First-principles data

o-HfO$_2$ (space group Pca2$_1$, No. 29), $\mathrm{Sc_{Hf}}$–$\mathrm{N_{O}}$ pair, charge +3, spin 1/2, on the O site with 3 Hf at a mean 2.10 Å, about C1 symmetry, nucleus: Hf with 6 O at 2.04 to 2.23 Å and 1 N at 2.30 Å, 2.3 Å from the atom with the most spin by r2SCAN on HSE06 geometries (remark: the electron may be partly the host's own; the isotropic part lacks core polarization) -> isotropic component of the ¹⁷⁷Hf hyperfine tensor -10.5 MHz, axial part (A∥ − A$_{iso}$)/2 of the ¹⁷⁷Hf hyperfine tensor 0.78 MHz
HfZrO$_4$ (space group Pc, No. 7), $\mathrm{H_{i}}$–$\mathrm{La_{Hf}}$ pair, polar orthorhombic phase, Hf and Zr in alternate (001) planes, charge +1, spin 1/2, about C1 symmetry, nucleus: Hf with 7 O at 2.03 to 2.25 Å, 2.09 Å from the atom with the most spin by DFT-HSE06 (remark: a lower, rearranged state exists; the isotropic part lacks core polarization) -> isotropic component of the ¹⁷⁷Hf hyperfine tensor -25.4 MHz, axial part (A∥ − A$_{iso}$)/2 of the ¹⁷⁷Hf hyperfine tensor -0.88 MHz